- InGaZnO4 [P2/m], pair made of a Li atom occupying a Zn lattice site and a N atom occupying an O lattice site, cations ordered, energetically most favourable configuration at each charge: hybrid DFT (HSE06) (remark: the pair may not be bound; not checked against measurements) (−2/−1) charge transition level above the VBM 2.90 eV, d(ET − EV)/dp, -1/-2 level -7 meV/GPa, d(EC − ET)/dp, -1/-2 level 30 meV/GPa
- a-HfO2 slab with 6.7 surface OH per nm², reaction O-H* + HfCp(NMe2)3 → O-Hf(C5H5)(NMe2)2* + HNMe2 (HfCp(NMe2)3 = (cyclopentadienyl)tris(dimethylamido)hafnium) at a full inhibitor layer of trimethoxy(propyl)silane (bound by Si(nPr)(OMe)3 + H* → SiC5H13O2* + CH4O; 2.5 per nm²), less one molecule per cell,, 1.19 nm² slab cell, gas phase at 10 Pa: transition-state theory on optB88-vdW//r2SCAN+rVV10 (remark: not checked against measurements; one patch of a glass that a learned potential made; with estimated vibrations) log10(net TOF / s⁻¹) at 150 °C, without competing reactions -8.5, log10(net TOF / s⁻¹) at 250 °C, without competing reactions -7.8, log10(net TOF / s⁻¹) at 350 °C, without competing reactions -7.4
- Si(100) 2×1 with both atoms of every dimer bearing one H, etch step (*Si)2(*SiH)SiH + HF(g) + H2O(g) → (*Si)(*SiH)SiHF + *SiH + H2O(g) (HF breaking the Si-Si back bond, with H2O as the proton's relay), surface area of 1.18 nm² per cell: r2SCAN+rVV10 minimum possible magnitude of the TS imaginary frequency 139 1/cm
- low quartz (SiO2), pair made of a N atom occupying an O lattice site and F at an interstitial site, charge -1, spin 1/2, about C1 symmetry, nucleus: Si with 3 O at 1.66 to 1.72 Å, 1 F at 1.72 Å and 1 N at 1.73 Å, 1.73 Å from the atom with the most spin: r2SCAN on HSE06 geometries spin density integrated over the atom's Voronoi cell -0.011 electrons
- reaction Ru(CH3)Cp(CO)2(g) + 14 N2O(g) → Ru(s) + 8 CO2(g) + 4 H2(g) + 14 N2(g): ωB97M(2) with measured sublimation enthalpies (remark: the same calculation in ωB97M-V missed its lab check) ΔH_rxn(298 K) -42.08 eV
- freestanding (110)-oriented tetragonal Hf0.5Zr0.5O2 (P42/nmc) thin film with a thickness of 4 cation layers, 3.6 x 3.6 x 5.2 Å reference cell for hkl, interleaved Hf and Zr planes, top and bottom surfaces each with 2 H2O adsorbed per 26 Å² cell: r2SCAN+rVV10 (remark: this method missed its lab check; the bare film was held to its symmetry) total-energy change on adsorption per H2O added to the pristine slab (negative if stabilizing) -2.163 eV